[DFT-PBEsol] lead chloride (PbCl2) (P42/mnm): theoretical band gap = 2.99 eV [measured: PbCl2 (orthorhombic, Pnma): band gap 4.86 eV (5 K, from n=1 and n=2 excitons, assumed hydrogenic, exciton series)]
[GW (G0W0@LDA)] rhombohedral potassium niobate (R3m): theoretical band gap = 3.59 eV
[TPSS] PbZnSSe (P-6m2) (remark: doubtful: it includes the strain energy of another functional's geometry): formation energy = -0.37 eV/atom
[DFT (LDA)] CaCdO2 (P4/mmm), +3.6% (001) biaxial strain: energy relative to the unstrained cell = 24.45 meV/atom, mean in-plane stress, positive in tension = 7.955 GPa